Calculated properties

compound  space group  system  measured  theory  remark  result
monoclinic La4Bi3Se  #13  -  -  r2SCAN+rVV10  -  modulus of rigidity (G) 32 GPa; Young's modulus of elasticity 82 GPa
rhombohedral ScInS3  #160  temperature: 300  -  Boltzmann equation in r2SCAN+rVV10  -  average lattice thermal conductivity at 300 K from the Boltzmann transport equation with r2SCAN 9.97 W/(m K); lattice thermal conductivity along the least conductive direction at 300 K (dispersion-corrected r2SCAN) 2.15 W/(m K); anisotropy factor κ_lat(max)/κ_lat(min) at T = 300 K from the BTE with the r2SCAN meta-GGA 6.46; r2SCAN+vdW average phonon linewidth-to-frequency ratio at 300 K 1.2 %; fraction of the phonon thermal conductivity carried by interband tunneling at 300 K (r2SCAN BTE) 0.69 %
orthorhombic Sr2PrInSe5  #36  -  -  HSE  without spin-orbit coupling  assured HSE06 conduction-band complexity factor 1.1; assured HSE06 electron DOS effective mass 0.27 m_e; smallest HSE06 direct gap between the first and second conduction bands near the band edge (up to 5 eV) 0.29 eV
tetragonal Cr3MnAl2  #99  -  -  r²SCAN  -  bulk elastic modulus 93 GPa
orthorhombic ZnHf2O5  #63  -  -  HSE  -  net spin moment 0.00 μ_B/atom
BaHg2O3  Immm  -  -  r²SCAN  -  ΔEf -1.15 eV per atom
hexagonal Sc6CoSb2(11-20) slab  #189  -  -  r²SCAN  -  surface formation energy 1.12 J/m2
orthorhombic Ag2SnTe2Se  #36  -  -  r2SCAN+rVV10  -  conduction-band effective mass 0.07 m_e
trigonal ordered Mg0.8Cd0.2Se  #156  -  -  Boltzmann equation in r2SCAN  -  anisotropy factor κ_lat(max)/κ_lat(min) at T = 300 K from the BTE with the r2SCAN meta-GGA 2.62; lowest principal lattice thermal conductivity at 300 K from the phonon Boltzmann equation with r2SCAN force constants 4.17 W/(m K); mean relative phonon linewidth at 300 K (BTE, r2SCAN) 1.08 %; average lattice thermal conductivity at 300 K from the Boltzmann transport equation with r2SCAN 8.68 W/(m K)
orthorhombic HoFeC2  #38  -  -  r²SCAN  4f moments left out  net spin moment 0.00 μ_B/atom
monoclinic Ga2Se3  -  -  -  ensemble Monte Carlo (on r2SCAN's valleys corrected by HSE06)  -  electron drift velocity under an applied field of 100 kV/cm 0.92 10⁷ cm/s
Mg3Ag6In  P21/m  (010) surface  -  RPBE  -  adsorption energy of atomic oxygen at the GGA-RPBE level -0.30 eV
hexagonal TmMn6Si6  #191  -  -  r²SCAN  -  bulk elastic modulus 160 GPa
rhombohedral Ca2As  #166  spin-orbit: if heavy  -  phonons alone in r2SCAN, at 300 K  -  phonon-limited electrical resistivity at 300 K (r2SCAN, including any spin-orbit correction) 132.50 uOhm cm; electron MFP at 300 K (r²SCAN, incl. SOC correction if any) 3.0 nm
monoclinic Ag2ZnSiO4  #7  -  -  r²SCAN  -  ρ 5.97 g/cc; formation energy with respect to competing phases 15 meV/atom; cohesion energy 4.51 eV per atom
monoclinic SrMoO4  #12  -  SrMoO4 (scheelite, I41/a): refractive index = 1.94 (single crystal)  HSE06, of the electrons alone, at long wavelengths  -  birefringence 0.016; refractive index n 1.631
ilmenite-type TiSnO3  #148  -  -  derived from AMSET without the carriers' screening of phonons (r2SCAN's bands fitted to HSE06's, with spin-orbit coupling), and from the phonons' Boltzmann equation (r2SCAN+U+rVV10)  -  dimensionless figure of merit at 600 K, optimized over hole concentration, with the phonon thermal conductivity scaled from 300 K 0.0246
monoclinic Sr2Zn2As3  #12  -  -  DD-r2SCANH with spin-orbit coupling  -  computed bandgap energy 0.71 eV
monoclinic AuCrTe4  #10  -  -  r2SCAN+rVV10  -  volume per atom 27.7 Å3/atom
hexagonal CoAl6Si2  #189  -  -  r²SCAN  -  bulk elastic modulus 104 GPa
rhombohedral Tm4BS3  #166  -  -  GGA-PBEsol  -  bulk elastic modulus 100 GPa
ZrPtSn  F-43m  -  -  DD-r2SCANH with spin-orbit coupling  -  difference between the lowest direct and fundamental band gaps (E_dir − Eg) in DD-r2SCANH 0.97 eV
tetragonal CaPt4In6  #121  -  -  r²SCAN  -  ΔEf -0.68 eV per atom
silver subfluoride (Ag2F)  P-3m1  -  -  Meep, on r2SCAN+D4  -  extinction ratio of the wire-grid polariser at a wavelength of 193 nm 16.2 dB; transmittance of the wire-grid polariser at a wavelength of 193 nm 33 %